Calculated properties

r2SCAN+rVV10 gives LiSbOS (space group Pca21) an electron mass (along a) of 0.17 m_e, an electron mass (along c) of 0.96 m_e and an electron mass (along b) of 39 m_e.
r2SCAN+rVV10 predicts that Ca2GeS4 (space group Pnma) has an electron mass (along b) of 0.69 m_e, an electron mass (along c) of 0.94 m_e and an electron mass (along a) of 5.4 m_e.
r²SCAN gives AgCdF4 (space group I4/mcm) an electron mass (in the ab plane) of 25 m_e and an electron mass (along c) of 35 m_e.
r2SCAN+U gives BaNiNpO6 (space group C2) an electron mass (at 7° from the normal to the ab plane) of 30 m_e and an electron mass (along b) of 34 m_e.